First-principles data

the gas-phase reaction GeMe3(OEt) → GeMe2(OEt) + Me
functional: a collision-limit estimate on r²SCAN-D4//PBE0-D3(BJ)
remark: not checked against measurements
log10 of an upper bound on the high-pressure rate constant in s⁻¹ at 200 °C: -15.0
log10 of an upper bound on the high-pressure rate constant in s⁻¹ at 300 °C: -9.1
log10 of an upper bound on the high-pressure rate constant in s⁻¹ at 400 °C: -5.0

the reaction C2* → 2 C* on Si-terminated TiSi(210) (axes b < c < a)
functional: rev-vdW-DF2
remark: this method missed its lab check; the surface itself rearranges; only an estimate, as no saddle converged
activation energy from the adsorbed reactant: 1.54 eV

AlBr2* on Al-terminated Al3Ti(110)
functional: rev-vdW-DF2
net adsorbate charge (Bader partitioning of the electron density): -0.73 e
ΔΦ upon adsorption (1 adsorbate per 1.4 nm²): 0.23 eV
wavenumber of the stiffest harmonic adsorbate mode: 339 cm⁻¹

Cl/Si(100)-(2×1) at one Cl per dimer atom, GeH4 adsorbed, 1.18 nm² cell
functional: transition-state theory on rev-vdW-DF2//r²SCAN+rVV10
remark: not checked against measurements
350 °C rate constant for desorption as the intact molecule, as log10(k/s⁻¹): 13.1
450 °C rate constant for desorption as the intact molecule, as log10(k/s⁻¹): 13.1

pair of neutral Mn and As atoms in vacuum, lowest electronic state found, classical scattering by the repulsive part of the potential, by centre-of-mass energy
functional: scalar-relativistic r²SCAN
remark: not checked against measurements
momentum transfer cross-section σmt at a collision energy of 100 eV: 3.71 Å²
momentum transfer cross-section σmt at a collision energy of 300 eV: 2.30 Å²
momentum transfer cross-section σmt at a collision energy of 1000 eV: 1.19 Å²
momentum transfer cross-section σmt at a collision energy of 3000 eV: 0.597 Å²

amorphous gallium zinc oxide with an atomic Ga:Zn ratio of 5:1, O atom (bonded to 3 Ga at 1.87 to 1.98 Å), defect-free, quenched sample 1
functional: HSE06 on r²SCAN geometries
remark: such values missed their lab check; a learned potential made the glass
nuclear quadrupole coupling constant C_Q of ¹⁷O: 3.82 MHz

the aqueous cleavage of the Si-N bond of Si(NH2)2(OH)-NH2 (a cluster model of silicon nitride) by HF, 3 further explicit waters, etchant at 1 mol/L, associative path
functional: ωB97M-V/SMD//B3LYP-D4
remark: this method missed its lab check
electronic energy of the entrance-channel complex relative to the separated-reactant asymptote: -68.1 kJ mol⁻¹
electronic energy of the first saddle point (Si–F bond formation) measured from the separated reactants: -44.7 kJ mol⁻¹
electronic energy of INT1 (adduct) relative to the isolated reactants: -116.0 kJ mol⁻¹
INT2 (adduct) electronic energy relative to infinitely separated reactants: -121.3 kJ mol⁻¹
electronic energy of the second saddle point (Si-N breaking) relative to the separated-reactant asymptote: -82.9 kJ mol⁻¹
Eel(product complex) − Eel(separated reactants): -160.3 kJ mol⁻¹

O vacancy with added H near the interface of La-doped HfO2/SiO2 on Si(001), 0.2 Å into the amorphous HfO2 from interface 2, the first interface of SiO2 with HfO2
functional: DFT-r2SCAN
remark: one site in one model; includes a wider rearrangement of the stack; not checked against measurements
Eb(H) at constant q = +1 (vs. free H atom, Eb > 0 means bound): 3.51 eV